First-principles data

## indium(III) selenide (In2Se3) (Cm)
r²SCAN results
volumetric mass density: 4.50 g/cm³
energy relative to competing phases: 21 meV atom⁻¹
energy of cohesion: 3.15 eV atom⁻¹
lab value: In2Se3 (phase not stated): cohesive energy 3.05 eV per atom (heats of formation); In2Se3 (α): density 5.77 g/cm³ (X-ray density)

## disodium cyanamide (Na2CN2) (C2/m)
r²SCAN results
volumetric mass density: 2.19 g/cm³
energy relative to competing phases: -158 meV atom⁻¹

## Cu2PdGe (Pmmn)
r²SCAN results
volumetric mass density: 9.62 g/cm³
energy of cohesion: 4.10 eV atom⁻¹
total density of states (TDOS) at EF: 0.339 per eV per atom

## Zr6CoAs2 (P-62m)
r²SCAN results
volumetric mass density: 7.21 g/cm³
energy relative to competing phases: 11 meV atom⁻¹
energy of cohesion: 5.74 eV atom⁻¹
total density of states (TDOS) at EF: 0.78 per eV per atom

## Cs2ZnSiO4 (I-4)
LDA results
volumetric mass density: 5.48 g/cm³

## Na2TiS3 (Imm2)
r2SCAN+rVV10 results
volumetric mass density: 2.63 g/cm³
energy relative to competing phases: 22 meV atom⁻¹
energy of cohesion: 4.23 eV atom⁻¹

## arsenopyrite-type RuAsS
r²SCAN results
volumetric mass density: 7.09 g/cm³
energy relative to competing phases: -21 meV atom⁻¹
energy of cohesion: 4.64 eV atom⁻¹
lab value: density 7.08 g/cm³ (ruarsite)

## Th4C3N (Pm-3m)
r²SCAN results
volumetric mass density: 10.75 g/cm³
energy relative to competing phases: 1 meV atom⁻¹
energy of cohesion: 7.19 eV atom⁻¹
total density of states (TDOS) at EF: 0.39 per eV per atom